Simulation summary

Calculations on LuMgNi4 in F-43m, cubic with r²SCAN yield a formation energy of -0.4 eV per atom. Calculations on Lu2AgGa in Fm-3m, cubic with r²SCAN yield a volume of 22 Å³ per atom. With r²SCAN+rVV10, we obtain for Cs6HfTeF8 in Fm-3m, cubic a magnetic moment of 0.0 μB per atom. Calculations on CsTa7Te4 in Cmmm, orthorhombic with r²SCAN+rVV10 yield a volume of 25 Å³ per atom. With RPBE, we obtain for the (10-11) surface of Ca2Fe9Al8 in R-3m (remark: on (10−11), next to Al, Ca and Fe) a barrier to splitting gaseous N2 in RPBE of 0.61 eV, a barrier to splitting adsorbed N2 in RPBE of 1.39 eV and a transition-state energy for splitting N2 in RPBE of 0.61 eV. Calculations on Pt2SnSb in P2_1/m, monoclinic with r²SCAN yield a calculated band gap of 0.0 eV. With r²SCAN, we obtain for Y11PaTa3MoO28 in P2, monoclinic a density of 6.55 g/cm³, an energy above competing phases of 32 meV/atom and a cohesive energy of 7.29 eV/atom. Calculations on Ba2Ca2LaFe5O13 in Ima2, orthorhombic with r²SCAN+U yield a formation energy of -2.5 eV per atom. With r²SCAN, we obtain for ZrCuHg in Pnma, orthorhombic a density of 10.89 g/cm³, an energy above competing phases of 141 meV/atom, a cohesive energy of 3.41 eV/atom and a states at Fermi level of 0.70 per eV per atom. With r²SCAN, we obtain for L12 Cu3Al in Pm-3m, cubic a volume of 12 Å³ per atom. With HSE06+D3, we obtain for Hg3SiS2F6 in P-3m1, trigonal a calculated least direct gap of 4.69 eV, a calculated band gap with spin-orbit coupling of 4.43 eV, a density of 6.67 g/cm³ and an energy above competing phases of 6 meV/atom. In the lab, Hg3SiS2F6 (β, hexagonal) shows a density of 6.73 g/cm³ (direct experimental density). With r²SCAN, we obtain for Rh2Au2Hg2Cd3 in Cmmm, orthorhombic a formation energy of -0.1 eV per atom. With r²SCAN+rVV10, we obtain for TlAgCd2S4 in P222_1, orthorhombic a density of 5.49 g/cm³, an energy above competing phases of 17 meV/atom and a cohesive energy of 3.05 eV/atom. Calculations on CrV3O9 in C2/c, monoclinic with r²SCAN yield a volume of 15 Å³ per atom. With r²SCAN, we obtain for zinc aluminate spinel a formation energy of -2.9 eV per atom. When it is measured, the formation enthalpy is -493.6 kcal/mol (gahnite, 298 K). Calculations on KRe8Te8Se8Cl31 in P1 with r²SCAN yield an electronic permittivity by r2SCAN of 4.44. With r²SCAN+rVV10, we obtain for YBi2Cu2O4 in I4/mmm, tetragonal a formation energy of -1.4 eV per atom. With r²SCAN+U, we obtain for Ba2Cu(AsO4)2 in C2/m, monoclinic a calculated least direct gap of 2.58 eV. Calculations on Li2Ni23O24 in P2/m, monoclinic with r²SCAN+U yield a magnetic moment of 0.0 μB per atom. Calculations on 1T-TiSe2 in P-3m1 with r²SCAN+D4 yield a density of 5.10 g/cm³, an energy above competing phases of -42 meV/atom and a states at Fermi level of 0.16 per eV per atom. In experiments on it, the density is 5.26 g/cm³ (hexagonal). Calculations on LaC3O in P-3m1, trigonal with r²SCAN+rVV10 yield a formation energy of -1.3 eV per atom. With r²SCAN, we obtain for the (110) surface of Mn2SnO6 in P42/mnm a surface energy of 1.1 J/m². With r²SCAN, we obtain for Mn6SiB2 in Immm a density of 6.66 g/cm³, an energy above competing phases of 84 meV/atom, a cohesive energy of 4.29 eV/atom and a states at Fermi level of 0.43 per eV per atom. Calculations on Ca6PtGa2 in P-62m, hexagonal with r²SCAN yield a volume of 29 Å³ per atom.